| Compound | Symmetry | System | Method | Remark | Result |
|---|---|---|---|---|---|
| LaZrN2 | #166 | neutral N self-interstitial (N_{i}), pure-element reservoirs, 28-atom supercell | r2SCAN+SOC | doubtful: it includes the strain energy of another functional's geometry | formation energy 1.97 eV |
| Ru5Ni2(11-20) | #166 | film 6.6 angstroms in thickness | HSE | - | work function 4.43 eV |
| ZrW2O8 | #164 | - | r2SCAN+D3(BJ) | doubtful: it relaxed to a cell whose proportions differ from the given one's by over 8% | hole mass (harmonic mean over directions) 3.061 m_e; elastic constant C11 100.4 GPa; elastic constant C12 97.65 GPa; elastic constant C13 26.88 GPa; elastic constant C33 12.97 GPa; elastic constant C44 -1.38 GPa |
| ZnAs2F12 | #2 | nanosheet, 2-layer slab | rVV10 | - | electron affinity 6.86 eV |